compound, system, method, remark, "infrared intensity (per cell, field normal to the surface) [km/mol]"
alpha-cristobalite SiO2 (101) surface carrying 4.9 × 10¹⁴ single silanols/cm², "band of the bend of CH bonded to two C (mixed with the C-C stretch of CH bonded to two C; the highest in wavenumber of 8 such; one mode per cell) at the reacting site after the step O-H* + SiPh(OMe)3 → O-SiPh(OMe)2* + MeOH, 1.6 nm² cell", r²SCAN+rVV10, not checked against measurements; the product may have lower forms, 7.0